First-principles data

| Compound | Symmetry | Case | Functional | Remark | Result |
|---|---|---|---|---|---|
| MoV2SiO6 | P1 | - | r2SCAN+U shifted to the HSE06 gap | - | n(589 nm) at 47° from the a axis 2.41; refractive index n for 589 nm light polarised at 28° to the c axis 2.60; n(589 nm) at 28° from the b axis 3.01 |
| RuLi2NaH5 | Immm | - | HSE06 hybrid DFT | - | theoretical minimum direct band gap 2.92 eV; theoretical band gap with SOC 2.30 eV |
| GaK3Te3 | P2_1/c | - | r2SCAN+SOC | - | spin splitting ΔEVB 0.00 meV; linear-in-k valence-band spin-splitting parameter 0.00 eV Å; spin-orbit-induced spin splitting in the conduction band 0.00 meV; SOC-induced spin-splitting parameter α (conduction band) 0.00 eV Å |
| SnCa2Ge | P2_1/m | - | r2SCAN meta-GGA | metallic, and in good metals electrons carry most of the heat | Pugh's ratio B/G 1.47; longitudinal acoustic velocity 4.62 km/s; S-wave velocity VS 2.76 km/s; average acoustic velocity 3.05 km/s; Debye temperature 301 K; minimum lattice contribution to the thermal conductivity 0.62 W m⁻¹ K⁻¹ |
| Zn2LaBaSi2 | P-3m1 | - | r2SCAN meta-GGA | - | bulk modulus B 62 GPa |
| CaPtZn11 | C2/m | - | r2SCAN meta-GGA | - | bulk modulus B 92 GPa |
| PtLa4Te2S | P2/m | - | r2SCAN+rVV10 | - | ε1 at 633 nm 1.8; absorptive part ε2 of the complex permittivity for 633 nm light 4.5 |
| Co17Hf2 | R-3m | - | r2SCAN meta-GGA | - | formation energy -0.07 eV per atom |
| MoVB2 | Amm2 | - | r2SCAN meta-GGA | - | plasma energy 5.54 eV; square root of the mean-square Fermi velocity 5.02 ×10⁵ m/s; product of electrical resistivity ρ and carrier mean free path λ 8.69 ×10⁻¹⁶ Ω m²; minimum plasma energy ħω_p 4.83 eV; ħω_p (max) 5.98 eV; electrical resistivity times electron mean free path (ρ·λ) for transport along the best axis 7.68 ×10⁻¹⁶ Ω m² |
| In5AgSe8 | C2 | - | r2SCAN+SOC | - | energy separation between the VBM and the split-off band 0.19 eV; spin splitting ΔEVB 0.00 meV; linear-in-k valence-band spin-splitting parameter 0.10 eV Å; spin-orbit-induced spin splitting in the conduction band 0.00 meV; SOC-induced spin-splitting parameter α (conduction band) 0.10 eV Å |
| C10H20MnO12 | P-1 | - | r2SCAN+U+rVV10 | - | conduction-band effective mass 2.40 m_e |
| K2NiWO10P2 | P4_12_12 | - | r2SCAN+U | - | abs(m_spin) on Ni (SOC) 1.72 μ_B; net spin magnetisation including spin-orbit coupling 2.00 μB per formula unit |
| ZnZr4N2S | P-6m2 | - | r2SCAN meta-GGA | - | interband contribution to ε2 at 3 eV 11; interband contribution to ε2 at 5 eV 4.4 |
| Pb4Na15 | I-43d | - | r2SCAN meta-GGA | - | average QTAIM atomic volume of Na 13.7 Å³; average QTAIM atomic volume of Pb 92.4 Å³ |
| Ba2YB2O6Cl | P2_1/m | - | r2SCAN meta-GGA | - | average QTAIM atomic volume of Ba 25.0 Å³; average QTAIM atomic volume of Y 12.1 Å³; average QTAIM atomic volume of B 1.7 Å³; average QTAIM atomic volume of O 15.7 Å³; average QTAIM atomic volume of Cl 32.7 Å³ |
| NbTa2Na3N6 | C2/m | - | r2SCAN shifted to the HSE06 gap | - | theoretical E_onset − Eg 0.48 eV; direct optical absorption onset E_onset at 10 μm⁻¹ 2.66 eV; α_dir(589 nm) 0.00 per μm; photovoltaic efficiency limit of a 0.5 μm film from direct optical transitions 8.6 % |
| NpIn3Cl6 | P2_1/c | - | r2SCAN+U | - | average QTAIM atomic volume of In 32.1 Å³; average QTAIM atomic volume of Np 21.1 Å³; average QTAIM atomic volume of Cl 34.1 Å³ |
| CrSrF6 | R-3 | - | r2SCAN+U | - | formation energy -3.28 eV per atom |
| SnY2Si2 | P4/mbm | - | r2SCAN meta-GGA | - | volume-normalized absorption cross section of a small nanosphere in water (400–700 nm) 14 μm²/μm³; volume-normalized absorption cross section of a small nanosphere in water (700–1350 nm) 4.9 μm²/μm³ |
| Ta2Ca2O6F | Fd-3m | - | r2SCAN meta-GGA | - | 5d orbital population per Ta atom (occupied states) 2.4; occupied Ta 5d band center relative to the Fermi level -7.12 eV; 2p orbital population per O atom (occupied states) 5.0; occupied O 2p band center relative to the Fermi level -6.32 eV; 2p orbital population per F atom (occupied states) 5.8; occupied F 2p band center relative to the Fermi level -9.02 eV |
| PaCoNaO4 | Imma | - | r2SCAN+U | - | abs(m_spin) on Co (SOC) 2.63 μ_B |
| ZrHfB3 | Cmcm | - | r2SCAN meta-GGA | - | volume per atom 11.3 Å3/atom |
| Np3MgTl2O12 | P-1 | 237Np Mössbauer parameters | r2SCAN meta-GGA | - | site-averaged isomer shift δIS (rel. to NpAl2) -72 mm/s |
| Ru3HfSc2Ge3 | Amm2 | - | r2SCAN meta-GGA | - | plasma energy 3.59 eV; square root of the mean-square Fermi velocity 4.74 ×10⁵ m/s; product of electrical resistivity ρ and carrier mean free path λ 18.9 ×10⁻¹⁶ Ω m²; minimum plasma energy ħω_p 1.14 eV; ħω_p (max) 5.95 eV; electrical resistivity times electron mean free path (ρ·λ) for transport along the best axis 7.05 ×10⁻¹⁶ Ω m² |